Calculated properties

CH3 adsorbate on Ru(10-15) predosed with 0.6 p-cymene per square nanometre, 1.69 nm² cell, cymene: p-cymene
functional: RPBE//rev-vdW-DF2
remark: the same calculation in rev-vdW-DF2 missed its lab check on clean surfaces; the search may have missed a lower arrangement of the layer; the clean surface's cell may differ in width
weakening of adsorption relative to the clean surface (positive if weaker): 0.11 eV

MoO2(acac)2 adsorbed on Mo(110) precovered with 4.6 NH per nm², 1.75 nm² cell, acac: acetylacetonate
functional: rev-vdW-DF2
remark: this method missed its lab check on clean surfaces; an adsorbed state may be short-lived
weakening of adsorption relative to the clean surface (positive if weaker): 0.50 eV